r²SCAN+rVV10 run on C18H17ClN2O2 (space group P-1) finished: number of 2p electrons per nitrogen atom in filled states = 3.1, occupied N 2p band centre relative to the VBM = -4.63 eV, number of 3p electrons per chlorine atom in filled states = 5.1, occupied Cl 3p band centre relative to the VBM = -4.17 eV
r2SCAN run on Rb2KCrH6 (space group Fm-3m) finished: number of 4p electrons per rubidium atom in filled states = 6.0, occupied Rb 4p band centre relative to the VBM = -10.39 eV, number of 3p electrons per potassium atom in filled states = 6.0, occupied K 3p band centre relative to the VBM = -13.44 eV, number of 3d electrons per chromium atom in filled states = 4.8, occupied Cr 3d band centre relative to the VBM = -0.59 eV
r²SCAN+rVV10 run on C20H26O16Zn2 (space group P-1) finished: number of 2p electrons per oxygen atom in filled states = 4.8, occupied O 2p band centre relative to the VBM = -4.17 eV
r2SCAN run on BiMg2VO6 (space group Cmcm) finished: number of 2p electrons per oxygen atom in filled states = 5.1, occupied O 2p band centre relative to the VBM = -2.11 eV
r2SCAN run on Li3FeN2 (space group Ibam) finished: number of 3d electrons per iron atom in filled states = 6.2, occupied Fe 3d band centre relative to the VBM = -3.37 eV, number of 2p electrons per nitrogen atom in filled states = 4.6, occupied N 2p band centre relative to the VBM = -2.93 eV
r2SCAN run on Sc10C3Sb4 (space group I4/mmm) finished: number of 3d electrons per scandium atom in filled states = 1.9, band center ε_3d − E_F of occupied Sc states = -2.62 eV, number of 2p electrons per carbon atom in filled states = 3.5, band center ε_2p − E_F of occupied C states = -3.18 eV, number of 5s electrons per antimony atom in filled states = 1.6, band center ε_5s − E_F of occupied Sb states = -10.40 eV
r²SCAN+U run on Ba3NpPu2O9 (space group P-3m1) finished: number of 6d electrons per plutonium atom in filled states = 1.5, occupied Pu 6d band centre relative to the VBM = -4.16 eV, number of 5f electrons per plutonium atom in filled states = 4.8, occupied Pu 5f band centre relative to the VBM = -1.59 eV, number of 2p electrons per oxygen atom in filled states = 4.8, occupied O 2p band centre relative to the VBM = -3.35 eV
r2SCAN run on ZnCrTeO6 (space group P-31c) finished: number of 5p electrons per tellurium atom in filled states = 1.2, occupied Te 5p band centre relative to the VBM = -6.30 eV, number of 2p electrons per oxygen atom in filled states = 5.0, occupied O 2p band centre relative to the VBM = -3.54 eV
r2SCAN run on Y2TiRh4Ge3 (space group P-4m2) finished: number of 4d electrons per yttrium atom in filled states = 1.9, band center ε_4d − E_F of occupied Y states = -2.57 eV, number of 3d electrons per titanium atom in filled states = 2.8, band center ε_3d − E_F of occupied Ti states = -2.16 eV, number of 4d electrons per rhodium atom in filled states = 8.4, band center ε_4d − E_F of occupied Rh states = -2.97 eV
r²SCAN+rVV10 run on C12H8N2O6S (space group Pmn21) finished: number of 2p electrons per nitrogen atom in filled states = 2.0, occupied N 2p band centre relative to the VBM = -7.16 eV, number of 3p electrons per sulfur atom in filled states = 1.8, occupied S 3p band centre relative to the VBM = -6.59 eV
r2SCAN run on TaPd2Ag (space group P4/mmm) finished: number of 5d electrons per tantalum atom in filled states = 3.9, band center ε_5d − E_F of occupied Ta states = -2.58 eV, number of 4d electrons per palladium atom in filled states = 9.3, band center ε_4d − E_F of occupied Pd states = -3.28 eV, number of 4d electrons per silver atom in filled states = 9.9, band center ε_4d − E_F of occupied Ag states = -4.44 eV
r²SCAN+rVV10 run on C14H15ClO2 (space group P2_1) finished: number of 2p electrons per carbon atom in filled states = 2.8, occupied C 2p band centre relative to the VBM = -4.52 eV, number of 1s electrons per hydrogen atom in filled states = 0.7, occupied H 1s band centre relative to the VBM = -5.06 eV, number of 2p electrons per oxygen atom in filled states = 4.7, occupied O 2p band centre relative to the VBM = -3.55 eV
r2SCAN run on Y3ScO6 (space group Cmc2_1) finished: number of 4d electrons per yttrium atom in filled states = 1.2, occupied Y 4d band centre relative to the VBM = -2.21 eV, number of 3d electrons per scandium atom in filled states = 1.3, occupied Sc 3d band centre relative to the VBM = -2.19 eV, number of 2p electrons per oxygen atom in filled states = 4.9, occupied O 2p band centre relative to the VBM = -1.65 eV
r2SCAN run on WMo5 (space group C2/m) finished: number of 5d electrons per tungsten atom in filled states = 4.8, band center ε_5d − E_F of occupied W states = -3.06 eV, number of 4d electrons per molybdenum atom in filled states = 5.2, band center ε_4d − E_F of occupied Mo states = -3.02 eV
r²SCAN+rVV10 run on CsAgIn2Br8 (space group P-3) finished: number of 5p electrons per cesium atom in filled states = 6.0, occupied Cs 5p band centre relative to the VBM = -7.21 eV, number of 4d electrons per silver atom in filled states = 9.9, occupied Ag 4d band centre relative to the VBM = -1.88 eV, number of 5s electrons per indium atom in filled states = 0.9, occupied In 5s band centre relative to the VBM = -6.34 eV
r2SCAN run on NaPt2S3 (space group P6_3mc) finished: number of 5d electrons per platinum atom in filled states = 8.6, occupied Pt 5d band centre relative to the VBM = -2.75 eV, number of 3p electrons per sulfur atom in filled states = 4.5, occupied S 3p band centre relative to the VBM = -3.32 eV
r2SCAN run on Hf3Cu (space group P4/mmm) finished: number of 5d electrons per hafnium atom in filled states = 3.1, band center ε_5d − E_F of occupied Hf states = -1.73 eV, number of 3d electrons per copper atom in filled states = 9.6, band center ε_3d − E_F of occupied Cu states = -3.58 eV
r2SCAN run on ZrTiAs (space group I4/mmm) finished: number of 4d electrons per zirconium atom in filled states = 3.2, band center ε_4d − E_F of occupied Zr states = -2.33 eV, number of 3d electrons per titanium atom in filled states = 3.0, band center ε_3d − E_F of occupied Ti states = -1.45 eV, number of 4s electrons per arsenic atom in filled states = 1.5, band center ε_4s − E_F of occupied As states = -12.10 eV
r²SCAN+rVV10 run on C13H9N5O5Zn (space group C2/c) finished: number of 2p electrons per nitrogen atom in filled states = 3.1, occupied N 2p band centre relative to the VBM = -5.63 eV, number of 1s electrons per hydrogen atom in filled states = 0.7, occupied H 1s band centre relative to the VBM = -6.49 eV
r²SCAN+rVV10 run on In2Se2S (space group I4_1md) finished: number of 5s electrons per indium atom in filled states = 1.0, occupied In 5s band centre relative to the VBM = -5.69 eV, number of 5p electrons per indium atom in filled states = 1.5, number of 4p electrons per selenium atom in filled states = 4.5, occupied Se 4p band centre relative to the VBM = -2.12 eV, number of 3p electrons per sulfur atom in filled states = 4.7
r2SCAN run on CaPdAsO6 (space group P312) finished: number of 2p electrons per oxygen atom in filled states = 4.9, band center ε_2p − E_F of occupied O states = -2.80 eV
r²SCAN+U run on SrNpVO6 (space group P312) finished: number of 2p electrons per oxygen atom in filled states = 4.7, occupied O 2p band centre relative to the VBM = -3.61 eV
r2SCAN run on Sc3PdGaAl2Ge2 (space group Amm2) finished: number of 4p electrons per germanium atom in filled states = 3.2, band center ε_4p − E_F of occupied Ge states = -3.54 eV
r²SCAN+U run on NdNiO3 (space group Pnma) finished: number of 5d electrons per neodymium atom in filled states = 1.2, band center ε_5d − E_F of occupied Nd states = -3.37 eV, number of 3d electrons per nickel atom in filled states = 8.0, band center ε_3d − E_F of occupied Ni states = -3.81 eV, number of 2p electrons per oxygen atom in filled states = 4.9, band center ε_2p − E_F of occupied O states = -2.99 eV
r2SCAN run on BaCa2MgAu4 (space group R-3m) finished: number of 5p electrons per barium atom in filled states = 6.0, band center ε_5p − E_F of occupied Ba states = -14.15 eV, number of 5d electrons per gold atom in filled states = 9.8, band center ε_5d − E_F of occupied Au states = -4.71 eV
r2SCAN run on CaPd3Sn2 (space group Pnma) finished: number of 4d electrons per palladium atom in filled states = 9.4, band center ε_4d − E_F of occupied Pd states = -3.14 eV, number of 5s electrons per tin atom in filled states = 1.5, band center ε_5s − E_F of occupied Sn states = -7.75 eV, number of 5p electrons per tin atom in filled states = 2.8, band center ε_5p − E_F of occupied Sn states = -3.25 eV
r2SCAN run on CaLaCo2 (space group Amm2) finished: number of 5d electrons per lanthanum atom in filled states = 2.5, band center ε_5d − E_F of occupied La states = -1.73 eV, number of 4f electrons per lanthanum atom in filled states = 0.2, band center ε_4f − E_F of occupied La states = -1.23 eV, number of 3d electrons per cobalt atom in filled states = 7.9, band center ε_3d − E_F of occupied Co states = -2.09 eV
r²SCAN+rVV10 run on C4H12Cu2F4N2O4 (space group C2/c) finished: number of 2p electrons per carbon atom in filled states = 2.4, occupied C 2p band centre relative to the VBM = -5.67 eV, number of 2p electrons per oxygen atom in filled states = 5.0, occupied O 2p band centre relative to the VBM = -5.46 eV, number of 2p electrons per fluorine atom in filled states = 5.7, occupied F 2p band centre relative to the VBM = -4.02 eV
r2SCAN run on BaSr14La (space group P4/mmm) finished: number of 5p electrons per barium atom in filled states = 6.0, band center ε_5p − E_F of occupied Ba states = -14.70 eV, number of 5d electrons per lanthanum atom in filled states = 2.6, band center ε_5d − E_F of occupied La states = -0.79 eV, number of 4f electrons per lanthanum atom in filled states = 0.1, band center ε_4f − E_F of occupied La states = -0.38 eV
r²SCAN+U run on FrNiVF6 (space group Imma) finished: number of 3d electrons per nickel atom in filled states = 8.1, occupied Ni 3d band centre relative to the VBM = -3.04 eV, number of 3d electrons per vanadium atom in filled states = 2.9, occupied V 3d band centre relative to the VBM = -2.25 eV, number of 2p electrons per fluorine atom in filled states = 5.7, occupied F 2p band centre relative to the VBM = -4.70 eV
r²SCAN+rVV10 run on C6H5NO2S3 (space group P2_1/c) finished: number of 2p electrons per carbon atom in filled states = 2.5, occupied C 2p band centre relative to the VBM = -6.00 eV, number of 1s electrons per hydrogen atom in filled states = 0.7, occupied H 1s band centre relative to the VBM = -5.57 eV, number of 2p electrons per oxygen atom in filled states = 4.6, occupied O 2p band centre relative to the VBM = -4.48 eV
r²SCAN+rVV10 run on C12H19NO4 (space group P21) finished: number of 2p electrons per nitrogen atom in filled states = 3.5, occupied N 2p band centre relative to the VBM = -6.83 eV